Computed values

HgAl2Te4 (I-4)
functional: PBEsol
atomic volume: 31.7 Å3/atom